DFT results

LaYS2 (space group R-3m) by DFT-r2SCAN -> bare plasma frequency ωpl 5.49 eV, root-mean-square Fermi velocity 7.53 ×10⁵ m/s, ρ·λ 13.0 ×10⁻¹⁶ Ω m², lowest plasma frequency ωp 5.46 eV, highest plasma frequency ωp in any direction 5.55 eV, figure of merit ρλ along the optimal transport axis 12.4 ×10⁻¹⁶ Ω m²
ZrPdAuAl (space group P63mc) by DFT-r2SCAN -> bare plasma frequency ωpl 3.23 eV, root-mean-square Fermi velocity 3.26 ×10⁵ m/s, ρ·λ 18.0 ×10⁻¹⁶ Ω m², lowest plasma frequency ωp 2.58 eV, highest plasma frequency ωp in any direction 3.52 eV, figure of merit ρλ along the optimal transport axis 16.7 ×10⁻¹⁶ Ω m²
Cu3Se2Br (space group Cc) by DFT-r2SCAN -> bare plasma frequency ωpl 2.83 eV, root-mean-square Fermi velocity 3.14 ×10⁵ m/s, ρ·λ 20.9 ×10⁻¹⁶ Ω m², lowest plasma frequency ωp 2.77 eV, highest plasma frequency ωp in any direction 2.94 eV, figure of merit ρλ along the optimal transport axis 20.0 ×10⁻¹⁶ Ω m²
Ta4Cr3Mn (space group P4/mmm) by DFT-r2SCAN -> bare plasma frequency ωpl 4.93 eV, root-mean-square Fermi velocity 4.57 ×10⁵ m/s, ρ·λ 10.0 ×10⁻¹⁶ Ω m², lowest plasma frequency ωp 3.68 eV, highest plasma frequency ωp in any direction 5.44 eV, figure of merit ρλ along the optimal transport axis 7.96 ×10⁻¹⁶ Ω m²
Fe2Co3Ni2 (space group C2/m) by DFT-r2SCAN -> bare plasma frequency ωpl 6.09 eV, root-mean-square Fermi velocity 4.79 ×10⁵ m/s, ρ·λ 9.33 ×10⁻¹⁶ Ω m², lowest plasma frequency ωp 5.92 eV, highest plasma frequency ωp in any direction 6.31 eV, figure of merit ρλ along the optimal transport axis 7.79 ×10⁻¹⁶ Ω m²
V5W2Mo (space group I4/mmm) by DFT-r2SCAN -> bare plasma frequency ωpl 4.88 eV, root-mean-square Fermi velocity 3.48 ×10⁵ m/s, ρ·λ 8.18 ×10⁻¹⁶ Ω m², lowest plasma frequency ωp 4.40 eV, highest plasma frequency ωp in any direction 5.11 eV, figure of merit ρλ along the optimal transport axis 7.39 ×10⁻¹⁶ Ω m²
Y3Al2Ge4 (space group P-1) by DFT-r2SCAN -> bare plasma frequency ωpl 3.22 eV, root-mean-square Fermi velocity 4.59 ×10⁵ m/s, ρ·λ 23.8 ×10⁻¹⁶ Ω m², lowest plasma frequency ωp 2.58 eV, highest plasma frequency ωp in any direction 3.90 eV, figure of merit ρλ along the optimal transport axis 16.9 ×10⁻¹⁶ Ω m²
Y4Pt (space group I4/m) by DFT-r2SCAN -> bare plasma frequency ωpl 2.40 eV, root-mean-square Fermi velocity 3.35 ×10⁵ m/s, ρ·λ 30.5 ×10⁻¹⁶ Ω m², lowest plasma frequency ωp 1.76 eV, highest plasma frequency ωp in any direction 3.32 eV, figure of merit ρλ along the optimal transport axis 17.7 ×10⁻¹⁶ Ω m²